When WTiNbVO8 (Pm) is calculated with LDA (remark: doubtful: it includes the strain energy of another functional's geometry), the energy of mixing ΔE_mix (reference states: WTiV2O8 and WTiNb2O8, both in space group Pm) is 4.255 meV/atom.